DFT results

GaAg2Ba5 (I4/mcm) by r²SCAN => resistivity times mean free path along worst axis 60.5 ×10⁻¹⁶ Ω m², spin polarisation of current -10 %
LaNiRhSbP (P4/nmm) by r²SCAN => resistivity times mean free path along worst axis 58.7 ×10⁻¹⁶ Ω m²
La2PdCuSi2 (P-6m2) by r²SCAN => resistivity times mean free path along worst axis 406 ×10⁻¹⁶ Ω m²
Zn3Ba2 (Immm) by r²SCAN => resistivity times mean free path along worst axis 37.3 ×10⁻¹⁶ Ω m²
W3V8Zr (P3m1) by r²SCAN => resistivity times mean free path along worst axis 33.6 ×10⁻¹⁶ Ω m²
Ir6Ta7 (R-3m) by r²SCAN => resistivity times mean free path along worst axis 22.6 ×10⁻¹⁶ Ω m²
NiMnZr4 (I422) by r²SCAN => resistivity times mean free path along worst axis 22.8 ×10⁻¹⁶ Ω m²
Ga5ZnRh6 (Cmmm) by r²SCAN => resistivity times mean free path along worst axis 22.8 ×10⁻¹⁶ Ω m²